Q: What does PET-MAD-S 1.6 (machine-learned potential) give for Pb3HfNb2O9 [Cmmm] ((100) in-plane biaxial strain of +2%, no out-of-plane cell relaxation)?
A: The E_strained − E_unstrained is 13.53 meV atom⁻¹ and the mean biaxial stress (tension positive) is 7.644 GPa.

Task: estimate the GGA-PBE result for Fe3Au3O8 [R32] (-3% biaxial strain in the (0001) plane) (remark: doubtful).
Answer: E_strained − E_unstrained 10.11 meV atom⁻¹

Task: estimate the PET-OMat-S (machine-learned potential) result for CoNiAl2 [P4/mmm] ((001) biaxial strain, ε = +3%).
Answer: E_strained − E_unstrained 7.141 meV atom⁻¹ and mean biaxial stress (tension positive) 3.856 GPa

Q: What does revPBE+D3 give for MgZnO2 [Pmn21] (uniaxial strain ε = -2% along [010])?
A: The E_strained − E_unstrained is 1.341 meV atom⁻¹ and the σ_uniaxial (tensile > 0) is -1.575 GPa.